Relaxed structures from a DFT study of H2 adsorbed on Si-terminated IrSi(011) (axes b < a < c) precovered with 8.9 Cl per nm²

They can include metastable forms and reference structures, such as a clean host or a free molecule. Learned potentials proposed many of the starting structures, and made any amorphous part.

A slab (Cl14H2Ir48Si48), relaxed in rev-vdW-DF2 with the first 48 atoms held:
112
Lattice="13.176 0 0 -5.5698 11.9409 0 0 0 25" pbc="T T F"
Si 6.923 2.416 6
Si -0.296 2.818 6
Si 2.237 5.401 6
Si 8.194 5.803 6
Si -2.449 8.386 6
Si 3.507 8.788 6
Si 6.04 11.371 6
Si -1.179 11.774 6
Ir 0.398 0.6 6.788
Ir 4.62 2.107 6.788
Ir 8.888 3.585 6.788
Ir -0.066 5.092 6.788
Ir 4.201 6.571 6.788
Ir 8.423 8.078 6.788
Ir -0.485 9.556 6.788
Ir 3.737 11.063 6.788
Ir 6.696 0.194 7.05
Ir 10.963 1.672 7.05
Ir 2.009 3.179 7.05
Ir 6.277 4.657 7.05
Ir -2.677 6.164 7.05
Ir 1.59 7.643 7.05
Ir 5.812 9.15 7.05
Ir -3.096 10.628 7.05
Si 2.703 0.961 7.837
Si 8.66 1.364 7.837
Si 11.193 3.947 7.837
Si 3.973 4.349 7.837
Si 6.506 6.932 7.837
Si -0.713 7.334 7.837
Si 1.82 9.917 7.837
Si 7.777 10.319 7.837
Si 12.434 0.724 8.916
Si 5.215 1.126 8.916
Si 7.747 3.709 8.916
Si 0.528 4.111 8.916
Si 3.061 6.694 8.916
Si 9.018 7.096 8.916
Si -1.625 9.68 8.916
Si 4.331 10.082 8.916
Ir 10.131 0.415 9.704
Ir 1.222 1.894 9.704
Ir 5.444 3.401 9.704
Ir 9.712 4.879 9.704
Ir 0.758 6.386 9.704
Ir 5.025 7.864 9.704
Ir -3.929 9.371 9.704
Ir 0.339 10.849 9.704
Ir -1.365 2.984 9.874
Ir 2.427 8.947 9.942
Ir 6.644 10.462 9.885
Ir 3.308 0.004 9.997
Ir 7.527 1.524 10.001
Ir 2.849 4.505 9.996
Ir 7.135 5.974 9.99
Ir -1.835 7.488 9.986
Si 9.539 2.655 10.708
Si 4.86 5.644 10.746
Si 7.3 8.278 10.727
Si 0.157 8.633 10.741
Si 2.625 11.245 10.735
Si 3.493 2.292 10.774
Si -1.176 5.245 10.757
Si -4.583 11.608 10.817
Si 0.117 2.03 11.845
Si 6.059 2.498 11.841
Si 8.612 5.019 11.835
Si 1.358 5.442 11.825
Si -3.315 8.458 11.831
Si -0.744 11.049 11.835
Si 3.951 8.056 11.86
Si 5.238 11.422 11.881
Ir 10.966 1.8 12.429
Ir 1.628 7.734 12.532
Ir 5.95 9.215 12.507
Ir 6.783 0.272 12.641
Ir 2.059 3.24 12.607
Ir 6.306 4.759 12.632
Ir -2.625 6.225 12.557
Ir -3.047 10.717 12.635
Ir 3.293 10.255 12.701
Ir 4.154 1.338 12.827
Ir 8.377 2.804 12.799
Ir -0.544 4.319 12.827
Ir 3.656 5.792 12.75
Ir 7.95 7.269 12.776
Ir -0.992 8.791 12.789
Ir 7.498 11.807 12.958
Si 9.139 0.579 13.594
Si 5.661 7.004 13.619
Si 1.051 9.892 13.604
Si 1.922 0.943 13.725
Si 4.283 3.635 13.673
Si 10.436 3.802 13.691
Si -0.43 6.596 13.665
Si 8.059 9.546 13.684
H 12.096 0.366 14.405
Cl 5.579 0.661 14.735
Cl 0.803 3.548 14.73
Cl 7.199 3.769 14.711
Cl 9.318 6.538 14.67
Cl 2.439 6.744 14.654
Cl -2.159 9.76 14.717
H 7.016 11.655 14.699
Cl 9.389 0.394 15.644
Cl 4.169 3.698 15.738
Cl -0.558 6.646 15.73
Cl 5.563 7.095 15.678
Cl 1.251 9.78 15.66
Cl 2.041 0.822 15.795
Cl 10.49 3.734 15.756
Cl 8.01 9.475 15.762

A slab (Cl14H2Ir48Si48), relaxed in rev-vdW-DF2 with the first 48 atoms held:
112
Lattice="13.176 0 0 -5.5698 11.9409 0 0 0 25" pbc="T T F"
Si 6.923 2.416 6
Si -0.296 2.818 6
Si 2.237 5.401 6
Si 8.194 5.803 6
Si -2.449 8.386 6
Si 3.507 8.788 6
Si 6.04 11.371 6
Si -1.179 11.774 6
Ir 0.398 0.6 6.788
Ir 4.62 2.107 6.788
Ir 8.888 3.585 6.788
Ir -0.066 5.092 6.788
Ir 4.201 6.571 6.788
Ir 8.423 8.078 6.788
Ir -0.485 9.556 6.788
Ir 3.737 11.063 6.788
Ir 6.696 0.194 7.05
Ir 10.963 1.672 7.05
Ir 2.009 3.179 7.05
Ir 6.277 4.657 7.05
Ir -2.677 6.164 7.05
Ir 1.59 7.643 7.05
Ir 5.812 9.15 7.05
Ir -3.096 10.628 7.05
Si 2.703 0.961 7.837
Si 8.66 1.364 7.837
Si 11.193 3.947 7.837
Si 3.973 4.349 7.837
Si 6.506 6.932 7.837
Si -0.713 7.334 7.837
Si 1.82 9.917 7.837
Si 7.777 10.319 7.837
Si 12.434 0.724 8.916
Si 5.215 1.126 8.916
Si 7.747 3.709 8.916
Si 0.528 4.111 8.916
Si 3.061 6.694 8.916
Si 9.018 7.096 8.916
Si -1.625 9.68 8.916
Si 4.331 10.082 8.916
Ir 10.131 0.415 9.704
Ir 1.222 1.894 9.704
Ir 5.444 3.401 9.704
Ir 9.712 4.879 9.704
Ir 0.758 6.386 9.704
Ir 5.025 7.864 9.704
Ir -3.929 9.371 9.704
Ir 0.339 10.849 9.704
Ir 7.526 1.501 9.948
Ir -1.374 2.979 9.899
Ir 7.126 5.971 9.885
Ir 6.654 10.461 9.938
Ir 3.327 0.013 10.007
Ir 2.839 4.504 9.98
Ir -1.839 7.474 9.966
Ir 2.435 8.958 9.981
Si 4.847 5.643 10.71
Si 7.333 8.232 10.741
Si 3.509 2.308 10.766
Si 9.509 2.646 10.782
Si -1.179 5.245 10.772
Si 0.151 8.617 10.772
Si 2.636 11.255 10.752
Si -4.529 11.6 10.752
Si 6.122 2.465 11.845
Si 8.611 5.006 11.849
Si 1.38 5.473 11.83
Si 3.932 8.018 11.823
Si -3.284 8.453 11.824
Si -0.716 11.033 11.839
Si 0.146 2.101 11.867
Si 5.228 11.474 11.854
Ir 6.278 4.764 12.43
Ir 11.011 1.825 12.533
Ir 5.899 9.237 12.483
Ir 6.814 0.265 12.619
Ir 2.111 3.28 12.629
Ir -2.614 6.245 12.574
Ir 1.642 7.724 12.606
Ir -3.035 10.709 12.61
Ir 7.512 11.81 12.746
Ir 4.168 1.301 12.784
Ir 3.725 5.823 12.81
Ir 7.95 7.297 12.815
Ir -0.945 8.823 12.843
Ir 3.29 10.255 12.773
Ir 8.403 2.836 12.947
Ir -0.523 4.344 12.857
Si 4.429 3.62 13.632
Si 8.082 9.587 13.614
Si 9.161 0.604 13.654
Si 1.887 0.945 13.656
Si 10.449 3.872 13.738
Si -0.408 6.618 13.699
Si 5.785 6.759 13.72
Si 1.073 9.895 13.691
H 7.455 3.377 14.381
H 7.832 2.628 14.644
Cl 4.677 9.441 14.627
Cl 5.579 0.639 14.72
Cl 0.891 3.635 14.742
Cl 9.317 6.534 14.706
Cl 2.49 6.72 14.707
Cl -2.217 9.751 14.725
Cl 9.348 0.488 15.715
Cl 1.962 0.84 15.722
Cl 4.491 3.59 15.702
Cl 7.874 9.72 15.667
Cl 10.546 3.781 15.805
Cl -0.534 6.66 15.763
Cl 5.874 6.716 15.783
Cl 1.178 9.803 15.755

A slab (Cl14H2Ir48Si48), relaxed in rev-vdW-DF2 with the first 48 atoms held:
112
Lattice="13.176 0 0 -5.5698 11.9409 0 0 0 25" pbc="T T F"
Si 6.923 2.416 6
Si -0.296 2.818 6
Si 2.237 5.401 6
Si 8.194 5.803 6
Si -2.449 8.386 6
Si 3.507 8.788 6
Si 6.04 11.371 6
Si -1.179 11.774 6
Ir 0.398 0.6 6.788
Ir 4.62 2.107 6.788
Ir 8.888 3.585 6.788
Ir -0.066 5.092 6.788
Ir 4.201 6.571 6.788
Ir 8.423 8.078 6.788
Ir -0.485 9.556 6.788
Ir 3.737 11.063 6.788
Ir 6.696 0.194 7.05
Ir 10.963 1.672 7.05
Ir 2.009 3.179 7.05
Ir 6.277 4.657 7.05
Ir -2.677 6.164 7.05
Ir 1.59 7.643 7.05
Ir 5.812 9.15 7.05
Ir -3.096 10.628 7.05
Si 2.703 0.961 7.837
Si 8.66 1.364 7.837
Si 11.193 3.947 7.837
Si 3.973 4.349 7.837
Si 6.506 6.932 7.837
Si -0.713 7.334 7.837
Si 1.82 9.917 7.837
Si 7.777 10.319 7.837
Si 12.434 0.724 8.916
Si 5.215 1.126 8.916
Si 7.747 3.709 8.916
Si 0.528 4.111 8.916
Si 3.061 6.694 8.916
Si 9.018 7.096 8.916
Si -1.625 9.68 8.916
Si 4.331 10.082 8.916
Ir 10.131 0.415 9.704
Ir 1.222 1.894 9.704
Ir 5.444 3.401 9.704
Ir 9.712 4.879 9.704
Ir 0.758 6.386 9.704
Ir 5.025 7.864 9.704
Ir -3.929 9.371 9.704
Ir 0.339 10.849 9.704
Ir -1.368 2.981 9.881
Ir 2.835 4.493 9.881
Ir 6.644 10.453 9.949
Ir 7.527 1.528 9.994
Ir 7.111 5.971 9.963
Ir -1.834 7.493 9.983
Ir 2.438 8.965 9.997
Ir -2.245 11.938 9.986
Si 3.501 2.292 10.739
Si 9.532 2.664 10.712
Si -1.181 5.263 10.745
Si -4.526 11.604 10.744
Si 4.807 5.629 10.772
Si 7.325 8.251 10.767
Si 0.16 8.622 10.787
Si 2.617 11.268 10.759
Si 6.051 2.493 11.841
Si 8.622 5.083 11.824
Si 3.942 8.038 11.828
Si -3.27 8.51 11.841
Si -0.729 11.054 11.846
Si 0.126 2.11 11.898
Si 1.398 5.482 11.861
Si 5.213 11.454 11.858
Ir 10.977 1.819 12.447
Ir 2.133 3.281 12.479
Ir 6.779 0.291 12.641
Ir 6.338 4.764 12.574
Ir -2.607 6.267 12.592
Ir 1.656 7.739 12.622
Ir 5.896 9.239 12.565
Ir -0.522 4.32 12.746
Ir -3.027 10.77 12.66
Ir 7.487 11.8 12.717
Ir 8.386 2.84 12.788
Ir 7.977 7.356 12.844
Ir 3.274 10.273 12.773
Ir 4.143 1.379 12.853
Ir 3.743 5.846 12.866
Ir -0.951 8.824 12.851
Si 9.117 0.653 13.622
Si 1.799 1.084 13.62
Si 10.436 3.869 13.632
Si 4.198 3.642 13.725
Si -0.373 6.567 13.667
Si 5.753 6.911 13.701
Si 8.109 9.638 13.652
Si 1.055 9.917 13.697
Cl 5.53 0.66 14.734
Cl 7.161 3.766 14.688
Cl 9.367 6.586 14.717
Cl 2.487 6.774 14.745
Cl 4.658 9.566 14.678
Cl -2.19 9.804 14.755
Cl 9.23 0.624 15.683
Cl 1.49 1.284 15.652
Cl 10.646 3.754 15.682
Cl -0.495 6.561 15.733
Cl 7.913 9.788 15.706
Cl 4.107 3.661 15.788
Cl 5.85 6.809 15.766
Cl 1.166 9.827 15.761
H 5.149 10.283 17.721
H 4.997 9.851 18.317

A slab (Cl14H2Ir48Si48), relaxed in rev-vdW-DF2 with the first 48 atoms held:
112
Lattice="13.176 0 0 -5.5698 11.9409 0 0 0 22.5" pbc="T T F"
Si 6.923 2.416 6
Si -0.296 2.818 6
Si 2.237 5.401 6
Si 8.194 5.803 6
Si -2.449 8.386 6
Si 3.507 8.788 6
Si 6.04 11.371 6
Si -1.179 11.774 6
Ir 0.398 0.6 6.788
Ir 4.62 2.107 6.788
Ir 8.888 3.585 6.788
Ir -0.066 5.092 6.788
Ir 4.201 6.571 6.788
Ir 8.423 8.078 6.788
Ir -0.485 9.556 6.788
Ir 3.737 11.063 6.788
Ir 6.696 0.194 7.05
Ir 10.963 1.672 7.05
Ir 2.009 3.179 7.05
Ir 6.277 4.657 7.05
Ir -2.677 6.164 7.05
Ir 1.59 7.643 7.05
Ir 5.812 9.15 7.05
Ir -3.096 10.628 7.05
Si 2.703 0.961 7.837
Si 8.66 1.364 7.837
Si 11.193 3.947 7.837
Si 3.973 4.349 7.837
Si 6.506 6.932 7.837
Si -0.713 7.334 7.837
Si 1.82 9.917 7.837
Si 7.777 10.319 7.837
Si 12.434 0.724 8.916
Si 5.215 1.126 8.916
Si 7.747 3.709 8.916
Si 0.528 4.111 8.916
Si 3.061 6.694 8.916
Si 9.018 7.096 8.916
Si -1.625 9.68 8.916
Si 4.331 10.082 8.916
Ir 10.131 0.415 9.704
Ir 1.222 1.894 9.704
Ir 5.444 3.401 9.704
Ir 9.712 4.879 9.704
Ir 0.758 6.386 9.704
Ir 5.025 7.864 9.704
Ir -3.929 9.371 9.704
Ir 0.339 10.849 9.704
Ir -1.367 2.983 9.883
Ir 2.424 8.946 9.946
Ir 6.639 10.466 9.879
Ir 3.317 0.01 9.99
Ir 7.526 1.523 9.995
Ir 2.848 4.506 9.994
Ir 7.133 5.973 9.993
Ir -1.837 7.484 9.984
Si 9.539 2.647 10.722
Si 7.31 8.274 10.709
Si 0.153 8.631 10.748
Si 2.623 11.247 10.739
Si 3.496 2.298 10.772
Si -1.177 5.245 10.764
Si 4.857 5.643 10.751
Si -4.558 11.6 10.758
Si 6.06 2.504 11.842
Si 8.618 5.025 11.835
Si 1.36 5.456 11.828
Si -3.307 8.449 11.827
Si -0.739 11.049 11.836
Si 0.115 2.066 11.857
Si 3.931 8.059 11.861
Si 5.215 11.434 11.904
Ir 10.974 1.804 12.467
Ir 5.939 9.213 12.456
Ir 6.776 0.284 12.635
Ir 2.063 3.257 12.606
Ir 6.309 4.762 12.635
Ir -2.621 6.229 12.577
Ir 1.625 7.738 12.553
Ir -3.046 10.712 12.598
Ir 3.277 10.259 12.711
Ir 4.146 1.343 12.819
Ir 8.382 2.817 12.802
Ir -0.54 4.33 12.84
Ir 3.663 5.802 12.759
Ir 7.949 7.276 12.769
Ir -0.986 8.799 12.799
Ir 7.498 11.793 12.771
Si 9.116 0.584 13.611
Si 5.66 7.026 13.617
Si 8.027 9.573 13.633
Si 1.041 9.902 13.622
Si 1.879 0.926 13.67
Si 4.283 3.637 13.675
Si 10.429 3.83 13.692
Si -0.423 6.608 13.68
Cl 5.566 0.662 14.729
Cl 0.825 3.571 14.73
Cl 7.192 3.785 14.715
Cl 9.305 6.574 14.681
Cl 2.445 6.754 14.67
Cl -2.206 9.754 14.701
H 12.064 0.813 15.076
H 12.311 0.32 15.594
Cl 9.222 0.447 15.668
Cl 2.017 0.81 15.735
Cl 4.168 3.693 15.739
Cl -0.551 6.648 15.745
Cl 5.582 7.112 15.677
Cl 7.909 9.637 15.695
Cl 1.219 9.784 15.678
Cl 10.485 3.753 15.755

A slab (Cl14H2Ir48Si48), relaxed in rev-vdW-DF2 with the first 48 atoms held:
112
Lattice="13.176 0 0 -5.5698 11.9409 0 0 0 22.5" pbc="T T F"
Si 6.923 2.416 6
Si -0.296 2.818 6
Si 2.237 5.401 6
Si 8.194 5.803 6
Si -2.449 8.386 6
Si 3.507 8.788 6
Si 6.04 11.371 6
Si -1.179 11.774 6
Ir 0.398 0.6 6.788
Ir 4.62 2.107 6.788
Ir 8.888 3.585 6.788
Ir -0.066 5.092 6.788
Ir 4.201 6.571 6.788
Ir 8.423 8.078 6.788
Ir -0.485 9.556 6.788
Ir 3.737 11.063 6.788
Ir 6.696 0.194 7.05
Ir 10.963 1.672 7.05
Ir 2.009 3.179 7.05
Ir 6.277 4.657 7.05
Ir -2.677 6.164 7.05
Ir 1.59 7.643 7.05
Ir 5.812 9.15 7.05
Ir -3.096 10.628 7.05
Si 2.703 0.961 7.837
Si 8.66 1.364 7.837
Si 11.193 3.947 7.837
Si 3.973 4.349 7.837
Si 6.506 6.932 7.837
Si -0.713 7.334 7.837
Si 1.82 9.917 7.837
Si 7.777 10.319 7.837
Si 12.434 0.724 8.916
Si 5.215 1.126 8.916
Si 7.747 3.709 8.916
Si 0.528 4.111 8.916
Si 3.061 6.694 8.916
Si 9.018 7.096 8.916
Si -1.625 9.68 8.916
Si 4.331 10.082 8.916
Ir 10.131 0.415 9.704
Ir 1.222 1.894 9.704
Ir 5.444 3.401 9.704
Ir 9.712 4.879 9.704
Ir 0.758 6.386 9.704
Ir 5.025 7.864 9.704
Ir -3.929 9.371 9.704
Ir 0.339 10.849 9.704
Ir 7.522 1.509 9.877
Ir 7.123 5.967 9.88
Ir -2.261 11.932 9.946
Ir -1.371 2.995 9.992
Ir 2.839 4.509 9.996
Ir -1.838 7.492 9.996
Ir 2.447 8.959 9.994
Ir 6.654 10.471 9.985
Si 3.506 2.291 10.738
Si 4.853 5.633 10.72
Si 2.623 11.261 10.711
Si -4.532 11.617 10.748
Si 9.497 2.644 10.768
Si -1.191 5.283 10.772
Si 7.314 8.229 10.765
Si 0.171 8.629 10.751
Si 0.145 2.094 11.836
Si 1.374 5.49 11.842
Si 3.933 8.011 11.835
Si -3.326 8.442 11.829
Si 5.183 11.436 11.828
Si 6.104 2.479 11.902
Si 8.607 5.05 11.86
Si -0.752 11.045 11.862
Ir 6.825 0.259 12.461
Ir 6.287 4.794 12.461
Ir 11.016 1.758 12.605
Ir 2.091 3.271 12.638
Ir -2.622 6.243 12.609
Ir 1.623 7.748 12.637
Ir 5.87 9.215 12.576
Ir -3.059 10.725 12.553
Ir 4.162 1.304 12.709
Ir 8.383 2.84 12.79
Ir -0.537 4.329 12.82
Ir 3.697 5.803 12.802
Ir 7.951 7.317 12.841
Ir -1.022 8.788 12.758
Ir 3.265 10.258 12.767
Ir 7.505 11.784 12.799
Si 8.914 0.614 13.64
Si 1.928 0.947 13.62
Si 4.43 3.572 13.602
Si 0.976 10.01 13.618
Si 10.376 3.916 13.669
Si -0.401 6.623 13.675
Si 5.744 6.816 13.691
Si 8.068 9.594 13.679
Cl 11.866 0.804 14.704
Cl 0.883 3.651 14.731
Cl 9.316 6.56 14.732
Cl 2.51 6.773 14.715
Cl 4.622 9.558 14.679
Cl -2.237 9.744 14.669
H 7.14 3.414 15.218
H 7.893 3.382 15.296
Cl 8.816 0.645 15.702
Cl 2.111 0.832 15.677
Cl 4.565 3.433 15.662
Cl 10.504 3.8 15.739
Cl -0.517 6.679 15.739
Cl 7.938 9.636 15.744
Cl 0.898 10.094 15.678
Cl 5.802 6.738 15.755

A slab (Cl14Ir48Si48), relaxed in rev-vdW-DF2 with the first 48 atoms held:
110
Lattice="13.176 0 0 -5.5698 11.9409 0 0 0 25" pbc="T T F"
Si 6.923 2.416 6
Si -0.296 2.818 6
Si 2.237 5.401 6
Si 8.194 5.803 6
Si -2.449 8.386 6
Si 3.507 8.788 6
Si 6.04 11.371 6
Si -1.179 11.774 6
Ir 0.398 0.6 6.788
Ir 4.62 2.107 6.788
Ir 8.888 3.585 6.788
Ir -0.066 5.092 6.788
Ir 4.201 6.571 6.788
Ir 8.423 8.078 6.788
Ir -0.485 9.556 6.788
Ir 3.737 11.063 6.788
Ir 6.696 0.194 7.05
Ir 10.963 1.672 7.05
Ir 2.009 3.179 7.05
Ir 6.277 4.657 7.05
Ir -2.677 6.164 7.05
Ir 1.59 7.643 7.05
Ir 5.812 9.15 7.05
Ir -3.096 10.628 7.05
Si 2.703 0.961 7.837
Si 8.66 1.364 7.837
Si 11.193 3.947 7.837
Si 3.973 4.349 7.837
Si 6.506 6.932 7.837
Si -0.713 7.334 7.837
Si 1.82 9.917 7.837
Si 7.777 10.319 7.837
Si 12.434 0.724 8.916
Si 5.215 1.126 8.916
Si 7.747 3.709 8.916
Si 0.528 4.111 8.916
Si 3.061 6.694 8.916
Si 9.018 7.096 8.916
Si -1.625 9.68 8.916
Si 4.331 10.082 8.916
Ir 10.131 0.415 9.704
Ir 1.222 1.894 9.704
Ir 5.444 3.401 9.704
Ir 9.712 4.879 9.704
Ir 0.758 6.386 9.704
Ir 5.025 7.864 9.704
Ir -3.929 9.371 9.704
Ir 0.339 10.849 9.704
Ir -1.371 2.977 9.88
Ir 2.42 8.948 9.95
Ir 6.641 10.469 9.881
Ir 3.321 0.012 9.982
Ir 7.524 1.522 9.992
Ir 2.85 4.506 9.999
Ir 7.133 5.973 9.993
Ir -1.839 7.477 9.968
Si 9.533 2.648 10.739
Si 7.316 8.271 10.713
Si 2.615 11.252 10.745
Si -4.546 11.604 10.745
Si 3.5 2.296 10.789
Si -1.175 5.243 10.774
Si 4.861 5.643 10.759
Si 0.139 8.634 10.765
Si 6.079 2.52 11.847
Si 8.632 5.046 11.84
Si 1.373 5.477 11.828
Si -3.284 8.47 11.825
Si -0.72 11.083 11.841
Si 0.134 2.093 11.862
Si 3.932 8.074 11.859
Si 5.219 11.456 11.898
Ir 5.939 9.226 12.448
Ir 11.004 1.83 12.483
Ir 2.069 3.28 12.625
Ir 6.33 4.776 12.642
Ir -2.61 6.262 12.581
Ir 1.636 7.758 12.564
Ir -3.033 10.737 12.59
Ir 6.793 0.316 12.665
Ir 3.284 10.281 12.717
Ir 7.497 11.802 12.745
Ir 8.424 2.841 12.847
Ir 3.68 5.817 12.773
Ir 7.959 7.311 12.79
Ir -0.955 8.842 12.839
Ir 4.154 1.379 12.853
Ir -0.527 4.373 12.866
Si 9.152 0.596 13.619
Si 5.668 7.045 13.621
Si 8.026 9.603 13.632
Si 1.059 9.93 13.649
Si 1.865 0.945 13.667
Si 4.297 3.657 13.698
Si 10.452 3.859 13.717
Si -0.413 6.642 13.701
Cl 0.844 3.626 14.747
Cl 7.195 3.801 14.732
Cl 9.317 6.595 14.691
Cl 2.457 6.777 14.68
Cl -2.235 9.782 14.714
Cl 5.566 0.669 14.757
Cl 9.47 0.401 15.649
Cl 1.912 0.832 15.733
Cl 5.595 7.139 15.681
Cl 7.833 9.747 15.681
Cl 1.277 9.817 15.703
Cl 4.171 3.719 15.762
Cl 10.508 3.78 15.78
Cl -0.548 6.689 15.766
